Computed values

| Crystal | Symmetry | System | Functional | Remark | Density of electronic states g(E) within roughly 0.4 eV on either side of the Fermi level [states/eV per atom] |
|---|---|---|---|---|---|
| Ca2Pd6Si | R-3m | tin atom occupying a silicon lattice site, 1 out of 4 | HSE12 | - | 0.180 |
| BaBi4O6Br2 | I4/mmm | - | DFT (LDA) | doubtful | 0.170 |
| MgLa3Al2 | P-3m1 | strontium atom occupying a lanthanum lattice site (next to 4 Al and 4 Mg), 1 out of 18 | DFT-r2SCAN | - | 0.699 |
| GeSiCSn | Pm | - | DFT-PBEsol | - | 0.180 |
| HfTiAsP | P-6m2 | silicon atom occupying an arsenic lattice site (next to 6 Hf), x_Si = 12.5% | LAK | - | 0.349 |
| Ti2PdN | P63/mmc | neutral missing titanium atom, supercell of 32 atoms | r2SCAN+SOC | - | 0.707 |
| ScNiGa4 | P21/m | In substituting for Ga (2-fold site), 1 in 16 | GAM | - | 0.327 |
| Nb2Ru6B | Fm-3m | tungsten atom occupying a niobium lattice site, 1 out of 8 | DFT-HSE06 | doubtful: the average over energy may be far from the value at the Fermi level itself, and can even change the other way | 0.360 |
| MgTaRuCo | F-43m | neutral missing tantalum atom, supercell of 32 atoms | DFT-r2SCAN | - | 0.509 |
| TaNb2WTe8 | Imm2 | - | DFT-PBEsol | - | 0.638 |
| AuSnSb | P213 | Se substituting for Sb, 1 in 8 | rMS-RPBEl | - | 0.370 |
| TaIrSi | P21/m | - | r2SCAN+SOC | - | 0.352 |
| Heusler TiCu2Al | - | hafnium atom occupying a copper lattice site, 1 out of 16 | TM | - | 0.546 |
| Cu2SbTe3 | Cc | - | SOGGA11 | - | 0.484 |
| Ag2SnAsSe4 | P1 | neutral As vacancy, 32-atom cell | optB88-vdW | doubtful: the cells may differ in a second way, such as a distortion that only some of them made, so their differences needn't come from the stated change | 0.342 |
| Ta3Mo | P4/nmm | - | HISS | - | 0.893 |
| Ca3Au4Zn2In2 | P-3m1 | neutral indium antisite on the gold site (3-fold site), supercell of 33 atoms | N12 | - | 0.482 |
| Sn3Ge5 | Cm | Al substituting for Sn (site 3 of 3), 1 in 12 | DFT-PBEsol | - | 0.139 |
| TiRh3 | Pm-3m | rhenium atom occupying a titanium lattice site, 1 out of 8 | HISS | - | 0.406 |
| rock-salt InAs | Fm-3m | Si substituting for As, 12.5% Si | DFT (LDA) | - | 0.495 |
| CaIrP | P213 | - | AM05 | - | 0.250 |
| V2GaC MAX phase | - | nickel atom occupying a gallium lattice site, 1 out of 8 | r2SCAN+rVV10 | - | 0.572 |
| PtCu3 | R-3m | Zn substituting for Cu (site 2 of 4), 16.7% Zn | DFT-PBEsol | - | 0.361 |
| D024 TiPt3 | - | lanthanum atom occupying a titanium lattice site (site 2 of 2), 1 out of 8 | DFT-PBEsol | - | 0.478 |